We ran DFT (r2SCAN) on PdCuAg2 in P4/mmm and found that its E_f is -0.01 eV per atom.
When Al3MnSc2 in R-3m is calculated with DFT (r2SCAN), the minimum Mn–Al interatomic distance is 2.64 angstrom and the minimum Sc–Al interatomic distance is 3.06 angstrom.
When GaNi4Y in P-6m2 is calculated with DFT (r2SCAN), the Y 4d PDOS at EF (states/eV/Y atom) is 0.36, the Ni 3d PDOS at EF (states/eV/Ni atom) is 0.66, the Ga 4s PDOS at EF (states/eV/Ga atom) is 0.035 and the Ga 4p PDOS at EF (states/eV/Ga atom) is 0.37.
When YTl4Cl7 in C2/m is calculated with r2SCAN+rVV10, the principal component of the electric field gradient at the yttrium site is 5.64 ×10²¹ V/m² and the yttrium electric field gradient (EFG) asymmetry parameter is 0.57.
We ran DFT (r2SCAN) on Pd4Ba3Ge2 in C2/m and found that its ε1 at 633 nm is 0.22 and its imaginary permittivity ε″ at 633 nm is 11.
We ran DFT (r2SCAN) on Y3RhIn5 in P-62m and found that its 5p orbital population per In atom (occupied states) is 2.3 and its mean energy of the filled indium 5p states measured from the Fermi level is -2.54 eV.
When La3PdIn5 in P-62m is calculated with DFT (r2SCAN), the second-order elastic constant C11 is 98.1 GPa, the second-order elastic constant C12 is 41.8 GPa, the second-order elastic constant C13 is 43.7 GPa, the second-order elastic constant C33 is 104 GPa and the second-order elastic constant C44 is 52.4 GPa.
When SrSnSe3 in Pnma is calculated with r2SCAN+rVV10, the second-order elastic constant C11 is 71.3 GPa, the second-order elastic constant C12 is 38.9 GPa, the second-order elastic constant C13 is 41.0 GPa, the second-order elastic constant C22 is 101 GPa, the second-order elastic constant C23 is 29.7 GPa and the second-order elastic constant C33 is 82.1 GPa.
When Rh4Li8O11 in P1 is calculated with DFT (r2SCAN), the theoretical band gap of the insulating spin channel is 1.61 eV.
We ran r2SCAN+rVV10 on BaLaAs2S6 in P21/c and found that its La quadrupolar coupling constant CQ (absolute value) is 44.1 MHz and its highest NQR transition frequency for La is 8.91 MHz.
We ran DFT (r2SCAN) on W2Ta in P-3m1 and found that its principal component of the electric field gradient at the tantalum site is 4.37 ×10²¹ V/m², its tantalum electric field gradient (EFG) asymmetry parameter is 0.00, its Ta quadrupolar coupling constant CQ (absolute value) is 335 MHz, its highest NQR transition frequency for Ta is 71.7 MHz, its principal component of the electric field gradient at the tungsten site is -0.92 ×10²¹ V/m² and its tungsten electric field gradient (EFG) asymmetry parameter is 0.00.
We ran DFT (r2SCAN) on Sc2WMoC3 in Cm and found that its interband imaginary permittivity ε″ at 3 eV is 12 and its interband imaginary permittivity ε″ at 5 eV is 9.4.